a single Pt adatom on Pt(110)
functional: PBEsol
distance to the nearest Pt atom (at the easiest hop's saddle): 2.47 Å
height above the clean surface's outermost atom (at the easiest hop's saddle): 1.34 Å
Bader charge (at the easiest hop's saddle): -0.06 e
magnitude of its Hirshfeld spin moment (at the easiest hop's saddle): 0.00 μB

lone tungsten adatom on a pseudomorphic Pt monolayer film on Ru(0001)
functional: r²SCAN+rVV10
remark: the added element's arrangement is assumed
distance to the nearest Pt atom (at the easiest hop's saddle): 2.40 Å
height above the clean surface's outermost atom (at the easiest hop's saddle): 1.86 Å
Bader charge (at the easiest hop's saddle): 0.88 e
magnitude of its Hirshfeld spin moment (at the easiest hop's saddle): 1.94 μB

single Mo adatom on the Cu(111) surface whose outermost layer is one-quarter Pt
functional: r²SCAN+rVV10
remark: the added element's arrangement is assumed
distance to the nearest Pt atom (at its lowest site): 2.59 Å
height above the clean surface's outermost atom (at its lowest site): 2.10 Å
Bader charge (at its lowest site): 0.54 e
magnitude of its Hirshfeld spin moment (at its lowest site): 4.09 μB

lone molybdenum adatom on a pseudomorphic Pt monolayer film on Ir(111)
functional: r²SCAN+rVV10
remark: functionals disagree on its spin; the added element's arrangement is assumed
distance to the nearest Pt atom (at the easiest hop's saddle): 2.53 Å
height above the clean surface's outermost atom (at the easiest hop's saddle): 2.10 Å
Bader charge (at the easiest hop's saddle): 0.80 e
magnitude of its Hirshfeld spin moment (at the easiest hop's saddle): 3.56 μB

a single Cu adatom on Mo(110) with Pt in a quarter of its top layer
functional: r²SCAN+rVV10
remark: the added element's arrangement is assumed
distance to the nearest Pt atom (at its lowest site): 2.48 Å
height above the clean surface's outermost atom (at its lowest site): 1.74 Å
Bader charge (at its lowest site): -0.13 e
magnitude of its Hirshfeld spin moment (at its lowest site): 0.00 μB

single Cu adatom on the Ta(110) surface whose outermost layer is one-quarter Pt
functional: r²SCAN+rVV10
remark: the added element's arrangement is assumed
distance to the nearest Pt atom (at its lowest site): 2.52 Å
height above the clean surface's outermost atom (at its lowest site): 1.65 Å
Bader charge (at its lowest site): -0.31 e
magnitude of its Hirshfeld spin moment (at its lowest site): 0.00 μB

a single Pt adatom on one layer of pseudomorphic Pt on W(110)
functional: r²SCAN+rVV10
remark: the added element's arrangement is assumed
distance to the nearest Pt atom (at the easiest hop's saddle): 2.53 Å
height above the clean surface's outermost atom (at the easiest hop's saddle): 2.10 Å
Bader charge (at the easiest hop's saddle): -0.27 e
magnitude of its Hirshfeld spin moment (at the easiest hop's saddle): 0.00 μB